First-principles data

We ran ωB97X-D3(BJ) on gaseous Ru(CO)3(PF3) (name: tricarbonyl(trifluorophosphine)ruthenium) and found that its ZPE is 0.977 eV.
When CH3CH adsorbed on Al/Rh-terminated RhAl(110) is calculated with rev-vdW-DF2, the q_Bader(ads) is -0.52 e, the ΔΦ (after minus before adsorption) at one adsorbate per 1.01 nm² is -0.35 eV and the highest harmonic vibrational frequency of the adsorbate is 2997 cm⁻¹.
When a freestanding 1.7-nm-thick (001)-oriented thin film of TiSi2 [Fddd] (axes a, b, c in increasing length, film of 8 atomic layers with an ordered F adsorbate layer of 5.1 atoms per nm² on top, conduction along [100] at 300 K) is calculated with PBEsol on rescaled r2SCAN geometries (remark: not checked against measurements), the ballistic conductance per unit width for a Fermi level shift of -0.2 eV is 12.0 G₀/nm, the ballistic conductance per unit width for a Fermi level shift of -0.1 eV is 10.8 G₀/nm, the ballistic conductance per unit width for a Fermi level shift of +0.1 eV is 9.88 G₀/nm and the ballistic conductance per unit width for a Fermi level shift of +0.2 eV is 10.4 G₀/nm.
When the formation of ReF5 and HF from ReF6 and a free H atom via gas-phase abstraction is calculated with transition-state theory with Eckart tunneling on PW6B95-D3(BJ)//ωB97X-D3(BJ) (remark: not checked against measurements; strong spin-orbit coupling is left out), the log10 k_HPL at 100 °C (k in cm³/molecule/s) is -11.9, the log10 k_HPL at 200 °C (k in cm³/molecule/s) is -11.5, the log10 k_HPL at 300 °C (k in cm³/molecule/s) is -11.2 and the log10 k_HPL at 400 °C (k in cm³/molecule/s) is -11.0.
We ran HSE06 hybrid DFT on an O atom (bonded to 3 Hf at 2.03 to 2.06 Å; 4.8 Å into the amorphous HfO2 from the SiO2/HfO2 interface nearest the channel's lower face) in a stack of HfO2/nitrided SiO2 on Si(001) (remark: one small model of the interface) and found that its IAO-derived net atomic charge q(O) in the ground state is -0.73 e.
When a 4-atom Co cluster on bare monoclinic HfO2(-111) (unreacted with the surface) is calculated with r2SCAN+rVV10 (remark: this method missed its lab check), the energy of the heaped or upright form less the flat-lying form is 0.19 eV.
We ran PBEsol ΔSCF on r2SCAN+rVV10 geometries on a surface O atom (bonded to 4 Al; level with the adsorbate-free surface's top heavy atom) beside reacted SiI4 (split into I3Si (on Al and O) and I (on Al)) on bare α-Al2O3(0001) (coverage 0.73 per nm²) (remark: its lab check passed, but had no case like this; other products may be lower) and found that its BE(O 1s) relative to E_vac of the surface prior to adsorption (single-line experimental calibration) is 536.42 eV and its ΔEB(O 1s) relative to the substrate line is 0.96 eV.
When the aq. reaction producing SiF2(OH)2 + SiH4 from H2O + SiF2(OH)(SiH3) (1 M undissociated species in pure water, implicit solvent only) is calculated with DLPNO-CCSD(T)/CBS//B3LYP-D4 plus ωB97M-V/SMD solvation (remark: checked against only a few measurements), the Gibbs free energy change for the reaction at 25 °C is -122.3 kJ/mol.
When gaseous CuH(acac) (name: (acetylacetonato)hydridocopper) is calculated with ωB97M-V without VV10//ωB97X-D3(BJ) (remark: not checked against measurements), the mean static electronic polarizability ⟨α⟩ is 15.1 Å^3.
We ran DFT-LDA on La/F co-substituted rutile TiO2 (1 Ti-site La and 1 O-site F per 8 f.u.) (space group P1, lowest-energy configuration sampled, fully relaxed at zero pressure, a ≤ b in the parent rutile frame) (remark: the same calculation in PBEsol on the r2SCAN+rVV10 structure missed its lab check; the rutile cell is partly reconstructed) and found that its high-frequency dielectric constant along a is 5.54, its electronic dielectric constant ε∞ along b is 5.50 and its ε∞ (E ∥ c) is 6.35.
We ran PBE0-D3(BJ)//ωB97X-D3(BJ) on the TaCl4 + rearranged SiH3O⁺ + 2e⁻ channel in the electron ionization of gas-phase TaCl4(OSiH3) (remark: not checked against measurements) and found that its thermodynamic threshold energy at 0 K is 10.89 eV.
We ran r2SCAN on HSE06 geometries on a substitutional Pt dopant complexed with O in an interstitial position (Pt_Si–O_i) in Si (charge -1, spin 1/2, about Cs symmetry, nucleus: Si with 4 Si at 2.35 to 2.37 Å, 3.81 Å from the atom with the most spin, mean of 2 alike) (remark: sensitive to the k-mesh; rough, as it's sensitive to the k-mesh; the isotropic part lacks core polarization) and found that its isotropic HFCC of ²⁹Si is -32.3 MHz and its anisotropic ²⁹Si hyperfine constant b (A∥ = a + 2b) is -3.17 MHz.
When a Zn atom (bonded to 5 O at 1.98 to 2.26 Å) in amorphous InGaZnO4 (cooled at 3 K/ps) (defect-free, quenched sample 2) is calculated with LAK on r2SCAN geometries (remark: such values missed their lab check; a learned potential made the glass), the ⁶⁷Zn quadrupole coupling C_Q (eQV_zz/h) is 15.8 MHz.
We ran TASK on r2SCAN+rVV10 geometries on the short-circuited Al/BaTiO3/Al heterostructure (tetragonal P4mm film, all layers (001)-oriented) (16 cation planes thick, ending in TiO2 below and BaO above, fcc Al strained to fit the film, abrupt single-domain model, polarized away from the top interface) (remark: the same calculation in HSE06 missed its lab check; an electrode reconstructed; carriers spilled into the film in r2SCAN+rVV10, so barriers and fields reflect a pinned band edge, not the interface) and found that its electron injection barrier at the electrode from which the polarization points away is -0.39 eV, its Φn (P pointing toward the interface) is -0.11 eV, its Schottky barrier for holes ΦBp (P away from the contact) is 3.00 eV and its EF − EV at the interface that the polarisation points towards is 2.72 eV.
We ran HSE06//r2SCAN+rVV10 on the removal of one surface atom as ZrF4(g) on m-ZrO2(-111), clean before modification, with 3.0 O nm⁻² converted to 2 F each (lateral cell area of 1.33 nm²) (remark: not checked against measurements; an upper bound) and found that its ΔE_rem (minimum over sites found, any ligands supplied by the surface) is 5.03 eV.
When polar orthorhombic (Pca21) ZrO2 with V on 12.5% of the cation sites and compensating vacancies on 3.12% of the cation sites (stress-free, one quasi-random Zr27V4O64 cell, single domain, axis 1 the long one and 3 along the polarization as counted from fluorite) is calculated with r2SCAN meta-GGA (remark: not checked against measurements), the elastic stiffness constant C11 is 231 GPa, the elastic stiffness constant C22 is 314 GPa, the elastic stiffness constant C33 is 321 GPa, the elastic stiffness constant C23 is 116 GPa, the elastic stiffness constant C13 is 69 GPa and the elastic stiffness constant C12 is 100 GPa.
When the aqueous Si(OH)F2-CH2SiH3 + OH⁻ reaction (Si-C bond broken, SiC or SiCO cluster model) (plus 3 explicit H2O, etchant conc. 1 M, proceeding associatively) is calculated with PBE0-D3(BJ)/SMD//B3LYP-D4 (remark: this method missed its lab check; the change with temperature is unreliable), the decadic logarithm of the Eyring–Polanyi rate per bond in s⁻¹ at 80 °C with etchant at 1 mol dm⁻³ is -4.9.
When the first transition state for Si-N bond cleavage in the silicon nitride cluster model Si(NHSiH3)2(NH2)-NHSiH3 by HF in water (3 further explicit waters, etchant at 1 mol/L, associative path; at this point: Si-F forms) is calculated with ωB97M-V/SMD//B3LYP-D4, the Wiberg bond index of the Si–N bond to the leaving group is 0.82, the q_IAO(central Si) is 1.75 e, the IAO partial charge of the leaving nitrogen atom is -1.16 e and the Si-F Wiberg bond order (forming bond) is 0.16.
We ran ωB97M-V/SMD//B3LYP-D4 on the fourth transition state in the aqueous cleavage of the Si-N bond of Si(NHSiH3)2(NH2)-NH2 (a cluster model of silicon nitride) by acid hydrolysis with H3O⁺ (3 further explicit waters, etchant at 1 mol/L, associative path; at this point: Si-N breaks) and found that its Wiberg bond index of the Si–N bond to the leaving group is 0.14, its q_IAO(central Si) is 1.79 e and its IAO partial charge of the leaving nitrogen atom is -0.82 e.
When the band of the wag of AsH2 bonded to Si (one mode per cell) at the reacting site after the step AsH3(g) → AsH2* + H* (at the two atoms of one dimer (bare Si and bare Si)) on clean Si0.5Ge0.5(001)-2×1 (lateral cell size 2.5 nm²) is calculated with rev-vdW-DF2 (remark: not checked against measurements; the product may have lower forms), the IR intensity per cell with the field normal to the surface is 3.5 km/mol.
When the gas-phase dissociation SiH2(SH) → SiH(SH) + H is calculated with CCSD(T)//ωB97X-D3(BJ) (remark: not checked against measurements), the bond dissociation energy at 0 K is 2.27 eV.
We ran scalar-relativistic r2SCAN on an isolated pair of neutral N and Tc atoms (lowest electronic state found, positive if the Tc end is positive) and found that its dipole at 1 Å internuclear separation is -2.01 D, its dipole at 1.1 Å internuclear separation is -1.20 D, its dipole at 1.2 Å internuclear separation is -0.35 D, its dipole at 1.3 Å internuclear separation is 0.48 D and its dipole at 1.4 Å internuclear separation is 1.23 D.
When MoO2Br on Si-terminated h-MoSi2(10-11) is calculated with rev-vdW-DF2, the ΔE_ZPE upon adsorption is 0.04 eV, the q_Bader(ads) is -1.77 e, the ΔΦ (after minus before adsorption) at one adsorbate per 1.07 nm² is 0.11 eV and the highest harmonic vibrational frequency of the adsorbate is 622 cm⁻¹.
When aqueous Si–N bond cleavage in Si(OH)3-NH2 (Si3N4 cluster model) by H2O with the assistance of HF (plus 3 explicit H2O, etchant conc. 1 M, proceeding associatively) is calculated with LC-ωPBE-D3(BJ)/SMD//B3LYP-D4 (remark: this method missed its lab check), the G(reactant complex) − G(separated reactants) at 25 °C is 1.1 kJ/mol, the ΔG of TS1 for Si-O bond formation at 25 °C with respect to the separate reactants is 16.5 kJ/mol, the free energy ΔG of the reaction intermediate referenced to infinitely separated reactants (adduct, 25 °C) is -3.3 kJ/mol, the Gibbs energy of the Si–N cleavage/H-transfer transition state TS2 at 25 °C relative to the reactants at infinite separation is 13.6 kJ/mol and the G(product complex) − G(separated reactants) at 25 °C is -59.5 kJ/mol.
When the gas-phase DI channel e⁻ + ZrH2Cl2 → 2e⁻ + ZrH2Cl⁺ + Cl is calculated with PBE0-D3(BJ)//ωB97X-D3(BJ) (remark: not checked against measurements), the thermodynamic threshold energy at 0 K is 12.65 eV.
When absorbed moisture (a single H2O, molecular or as two -OH groups) in amorphous indium-gallium-zinc oxide with a metal atom ratio of 4:2:3 (mean over sites next to voids) is calculated with r2SCAN meta-GGA (remark: a learned potential made the glass; not checked against measurements, and a related check on crystals missed), the E(2 OH) − E(intact molecule) is -0.60 eV.
We ran rev-vdW-DF2 on the reaction AlCl2F* → AlClF* + Cl* on Al/Ni-terminated NiAl(110) and found that its transition-state Al–Cl bond length for the bond being broken is 3.28 Å, its imaginary frequency of the transition state (magnitude, rigid slab) is 43 cm⁻¹, its Bader charge on the adsorbate in the transition state (net) is -0.56 e and its ZPVE correction to the forward barrier height is -0.02 eV.
We ran r2SCAN meta-GGA on H migration by the interstitial mechanism in Al [Fm-3m] (at the highest saddle for diffusion in three dimensions, H next to 3 Al) and found that its energy ħω of the lower of the two H modes transverse to the diffusion path (frozen lattice) is 145 meV and its energy ħω of the higher of the two H modes transverse to the diffusion path (frozen lattice) is 145 meV.
When a polar o-phase (Pca21) Hf0.5Zr0.5O2 (101) film with 16 layers of metal ions and vacuum on both sides (polar c axis, layer-by-layer Hf/Zr ordering, no adsorbates) is calculated with PBEsol on r2SCAN+rVV10 geometries (remark: not checked against measurements; unsure, as the film's gap is nearly or fully closed in r2SCAN+rVV10; it may have no barrier to the lower form; only metastable), the vacuum level (VL) offset of the +P face with respect to the −P face is -4.26 eV.
We ran r2SCAN+rVV10//rev-vdW-DF2 on CH3C(CH3)C(CH3)CH3 on Ru(0001) (remark: the same calculation in rev-vdW-DF2 missed its lab check) and found that its adsorption energy E_ads (negative = bound) is -1.58 eV and its formation energy ΔEf with respect to gaseous CH4 and H2 is 3.48 eV.
When electron-impact production of I⁺ from gaseous PdI with neutral Pd and 2 free electrons in the final state is calculated with PBE0-D3(BJ)//ωB97X-D3(BJ) (remark: not checked against measurements; includes a large, rough spin-orbit shift), the thermodynamic threshold energy at 0 K is 12.56 eV.
We ran DD-r2SCAN on C on Al's site in wurtzite AlN [P63mc] (in its lowest form at each charge) (remark: not checked against measurements) and found that its (0/-) level relative to the valence band maximum is 4.64 eV, its pressure coefficient of the energy separation from the VBM up to the (0/-1) level is 7 meV/GPa and its pressure coefficient of the (0/-1) transition level relative to the conduction band, as depth below the CBM is 37 meV/GPa.